First-principles data

1. tetragonal ordered Cs0.5K0.5MgSb in P4mm, No. 99: ωB97X theoretical band gap 5.2 eV
2. Y2Se2S in P-1: r2SCAN meta-GGA E_f -2.3 eV atom⁻¹
3. orthorhombic Ag2GeSe2Te in Cmc2_1, No. 36: PET-OMat-S (machine-learned potential) G_VRH 12.59 GPa, Young's modulus E in the Hill approximation 34.34 GPa, isotropic Poisson ratio (VRH) 0.364, aggregate compressional wave velocity V_P 3.247 km s⁻¹, transverse elastic wave velocity in the polycrystal 1.502 km s⁻¹, elastic Debye temperature θ_D 165.0 K
4. monoclinic ordered In0.75Ga0.25As0.75Sb0.25 in Pm, No. 6: PET-MAD-S 1.6 (machine-learned potential) atomic volume 29 Å³/atom